{"compound": "a-InZnO (In:Zn = 1:2)", "system": "In atom (with a share of the trapped electrons; neighbours O at 2.13, 2.18, 2.26 and 2.29 Å; nearest metal In at 3.02 Å; 2.2 Å from the defect) at an O vacancy holding one H (charge -1; as H on metal; the missing O was bonded to 3 In and 1 Zn; nearest metals In at 2.2 Å, In at 2.2 Å, Zn at 2.3 Å, In at 2.3 Å and In at 3.1 Å)", "method": "r2SCAN ΔSCF", "remark": "not checked against measurements; a learned potential made the glass; it may ionize in a larger cell; metals trap two of the electrons, and in HSE06 such forms are almost never as stable as charge +1; without the cell's charged background, about 0.2 eV higher per unit of positive charge", "core-level In 3d binding-energy shift (relative to its element's mean in the defect-free film) [eV]": -0.69}